Calculated properties

When the (11-20) surface of FePt2Au in R-3m (8.3 Å film) is calculated with HSE12s (remark: doubtful: it includes the strain energy of another functional's geometry), the surface energy is 1.34 J/m2.
We ran MS-B86bl on a (100)-oriented orthorhombic TaW₃Mo₄ surface in Immm (7.9 Å film) (remark: doubtful: it includes the strain energy of another functional's geometry) and found that its surface energy is 3.77 J/m2.
We ran HISS on the (100) surface of Pt2Pd2Ni5 in C2/m (10.4 Å film) (remark: doubtful: it includes the strain energy of another functional's geometry) and found that its surface energy is 1.60 J/m2.
We ran vdW-DF-cx on a (001)-oriented orthorhombic NbMoSi surface in Pnma (4.0 Å film) (remark: doubtful: it includes the strain energy of another functional's geometry) and found that its surface energy is 2.88 J/m2.
We ran HSE06 on a (0001)-oriented rhombohedral Ca₂Mg₄Zn surface in R3̄m (14.8 Å film) (remark: doubtful: it includes the strain energy of another functional's geometry) and found that its surface energy is 0.64 J/m2.
We ran HSE06 on the (001) surface of Sr2IrN2 in I4/mmm (6.2 Å film) (remark: doubtful: it includes the strain energy of another functional's geometry) and found that its surface energy is 0.74 J/m2.
We ran WC on the (010) surface of Cu2HgSiS3Se in Cm (15.5 Å film) (remark: doubtful: it includes the strain energy of another functional's geometry) and found that its surface energy is 0.49 J/m2.
We ran HSE06 on a (110)-oriented monoclinic TaNb₆Ru₇ surface in C2/m (8.5 Å film) (remark: doubtful: it includes the strain energy of another functional's geometry) and found that its surface energy is 2.96 J/m2.
When a (010)-oriented triclinic ordered In₀.₂₅Ga₀.₇₅P₀.₂₅Sb₀.₇₅ surface in P1 (8.5 Å film) is calculated with HSE06 (remark: doubtful: it includes the strain energy of another functional's geometry), the surface energy is 0.44 J/m2.
We ran r2SCAN+SOC on a (101̄0)-oriented trigonal Sc₃Sb₂S surface in P3̄m1 (13.6 Å film) (remark: doubtful: it includes the strain energy of another functional's geometry) and found that its surface energy is 1.29 J/m2.
When a (112̄0)-oriented trigonal LaAu₂ZnGa₂ surface in P3̄m1 (4.4 Å film) is calculated with r2SCAN+D3(BJ)-ATM, the surface energy is 1.11 J/m2.
We ran SevenNet-l3i5 (machine-learned potential) on a (100)-oriented tetragonal UAsS surface in P4/nmm (5.7 Å film) and found that its surface energy is 1.16 J/m2.
When a (100)-oriented orthorhombic ordered BaS₀.₂Se₀.₈ surface in Immm (4.6 Å film) is calculated with PBEsol, the surface energy is 0.50 J/m2.
When the (100) surface of K2PdS2 in Pbam (10.2 Å film) is calculated with r2SCAN, the surface energy is 0.61 J/m2.
When the (110) surface of Sc3In2Te6 in C2/m (5.9 Å film) is calculated with r2SCAN, the surface energy is 0.42 J/m2.
We ran PET-MAD-S 1.6 (machine-learned potential) on a (100)-oriented tetragonal BeAg₂SnS₄ surface in I4̄ (8.4 Å film) and found that its surface energy is 0.82 J/m2.
When a (100)-oriented monoclinic Mn₃Ga₂Al₂ surface in C2/m (12.1 Å film) is calculated with SevenNet-l3i5 (machine-learned potential), the surface energy is 1.10 J/m2.
We ran r2SCAN+rVV10 on a (100)-oriented orthorhombic ordered Mg₀.₄Hg₀.₂Zn₀.₄Te surface in Imm2 (8.9 Å film) and found that its surface energy is 0.39 J/m2.
We ran r2SCAN on the (110) surface of V2CrCo in P4/mmm (6.1 Å film) (remark: doubtful) and found that its surface energy is 2.83 J/m2.
When a (112̄0)-oriented trigonal CsMnInCl₆ surface in P312 (9.8 Å film) is calculated with PET-OMat-S (machine-learned potential), the surface energy is 0.12 J/m2.
We ran SG4 on the (001) surface of Pd8AuSn2 in Immm (17.9 Å film) (remark: doubtful: it includes the strain energy of another functional's geometry) and found that its surface energy is 1.69 J/m2.
When the (0001) surface of Pd3AuSb8 in R-3 (11.3 Å film) is calculated with HSE06 (remark: doubtful: it includes the strain energy of another functional's geometry), the surface energy is 0.88 J/m2.
We ran optPBE-vdW on a (110)-oriented tetragonal MgTi₂Mo surface in P4/mmm (4.5 Å film) and found that its surface energy is 1.70 J/m2.
When a (100)-oriented tetragonal Hf₈Si surface in I4/mmm (13.9 Å film) is calculated with PBEsol, the surface energy is 2.07 J/m2.